Computed values

| Formula | System | Functional | Remark | Result |
|---|---|---|---|---|
| an isolated pair of neutral Sn and Ir atoms | lowest electronic state found, relative to the separate atoms | scalar-relativistic r²SCAN | not checked against measurements; lacks spin-orbit coupling, which matters here | interatomic potential at 1.8 Å 4.835 eV; interatomic potential at 2 Å -1.406 eV; interatomic potential at 2.2 Å -3.624 eV |
| (001)-(2×1) surface of Si, clean away from the reaction site | reaction CH2CH(CH3)2* → H* + CH2C(CH3)2(g) (β-hydride elimination; the group's β H atom goes to a surface Si atom that is two bonds from its site) at the two atoms of one dimer (Si-CH2CH(CH3)2 and Si-H), 2.36 nm² cell | transition-state theory on HSE06-D3(BJ)//r²SCAN+rVV10 | not checked against measurements; a state with two lone dangling bonds may have a lower, spin-polarized form; the products lie above the transition state | log₁₀ of the first-order rate constant for barrier crossing at 400 °C, in s⁻¹ 3.2; log₁₀ of the first-order rate constant for barrier crossing at 600 °C, in s⁻¹ 5.6; log₁₀ of the first-order rate constant for barrier crossing at 800 °C, in s⁻¹ 7.1; log₁₀ of the first-order rate constant for barrier crossing at 1000 °C, in s⁻¹ 8.1 |
| MoCl<sub>4</sub>_ads + AlH<sub>2</sub>_ads → AlH<sub>2</sub>Cl_ads + MoCl<sub>3</sub>_ads over Mo(110) | - | harmonic transition-state theory on RPBE//rev-vdW-DF2 | only an estimate, as no saddle converged | log10 of the site-normalized forward rate constant in s⁻¹ at unit coverages, 200 °C 0.8; log10 of the site-normalized forward rate constant in s⁻¹ at unit coverages, 300 °C 2.7; log10 of the site-normalized forward rate constant in s⁻¹ at unit coverages, 400 °C 4.0; base-10 logarithm of the per-site reverse rate constant in s⁻¹ at 300 °C and unit coverages 2.4 |
| gaseous InCl3(AsH3) | name: (arsine)trichloroindium | ωB97M-V//ωB97X-D3(BJ) | not checked against measurements; DFT may falsely share the charge between the ion's pieces | adiabatic ionization energy (cation is a weakly bound complex of fragments) 9.53 eV |
| Zn substituting for one Si atom at a depth of 4.6 Å in Si-terminated NiSi<sub>2</sub>(111) | - | RPBE on rescaled rev-vdW-DF2 geometries | the same calculation in rev-vdW-DF2 missed its lab check on pure metals | reaction energy ΔE for host + Zn(s) → Zn-substituted host + Si(s) -0.25 eV |
| model 2 of the a-SiO<sub>2</sub>/a-InGaZnO<sub>4</sub> interface with a nearby oxygen vacancy | 5.4 Å into the amorphous SiO2 from interface 1, total charge 0, reaction: Si-Si + a free H atom → Si• + H-Si, or a bridge of H | r²SCAN+rVV10 | one path at one site in one model; the start was held apart, and is no minimum; not checked against measurements | ΔE = E<sub>final</sub> − E<sub>initial</sub> -1.07 eV |
| W in place of one Co atom 1.9 Å below the Co/Si-terminated CoSi2(110) surface | - | rev-vdW-DF2 | this method missed its lab check on pure metals | formation energy of substitutional W on the Co site, referenced to solid W and ferromagnetic solid Co 2.57 eV |
| Cu<sub>2</sub>O(100) with 5.6 bridging OH/nm² (model of native copper oxide) | reaction O-[C3H9Si]* + HfCl4 → O-HfCl3* + [C3H9Si]Cl at a full inhibitor layer of (dimethylamino)trimethylsilane (bound by SiMe3(NMe2) + H* → SiC3H9* + C2H7N; 2.8 per nm²), 1.43 nm² cell | rev-vdW-DF2//r²SCAN+rVV10 | not checked against measurements | TS energy relative to separated reactants 1.95 eV; energy barrier with respect to the adsorbed state 2.28 eV |